DFT results

[r²SCAN+rVV10] isolated slab with 5 metal-atom layers built from bulk P21/c Hf₀.₅Zr₀.₅O₂ in the (111) orientation, interleaved Hf and Zr planes, top and bottom surfaces each with 1 H₂O adsorbed per 49 Å² cell (remark: not checked against measurements): ΔE vs. bulk m-phase (P21/c) and free H₂O at 0 K = 321.8 meV per cation
[one-shot HSE06 on r²SCAN+rVV10 orbitals and geometries] slab model of the orthorhombic Pbcn HfO₂ (100) surface (free-standing, 6 cation layers), hkl in the 4.9 × 5.7 × 5.2 Å cell setting, 1 H₂O/30 Å² adsorbed on each face (remark: not checked against measurements): ΔE vs. bulk m-phase (P21/c) and free H₂O at 0 K = 346.1 meV per cation, E(parent bulk) − E(monoclinic P21/c bulk) = 65.4 meV per cation
[LDA on r²SCAN+rVV10 geometries] freestanding ZrO₂ membrane with (110) faces and 4 cation layers, derived from the tetragonal P42/nmc polymorph, hkl in the 3.6 × 3.6 × 5.2 Å cell setting, 2 H₂O/26 Å² adsorbed on each face (remark: not checked against measurements): ΔE vs. bulk m-phase (P21/c) and free H₂O at 0 K = -204.8 meV per cation, E(parent bulk) − E(monoclinic P21/c bulk) = 54.7 meV per cation